{"formula": "gas-phase reaction AlH2F → AlH + HF", "xc": "ωB97M-V//PBE0-D3(BJ)", "remark": "this method missed its lab check on main-group barriers", "activation enthalpy at 298 K (one step) [kJ/mol]": 327.0}
{"formula": "the reaction Ti(CH3CH(CH3)O)2* + H* → Ti(CH3CH(CH3)O)* + CH3CH(CH3)OH* on Al-terminated Al3Ti(110)", "xc": "RPBE//rev-vdW-DF2", "remark": "the saddle is only one stage's, and another may be higher; DFT didn't follow the whole path", "activation barrier from the separately adsorbed reactants [eV]": 1.83}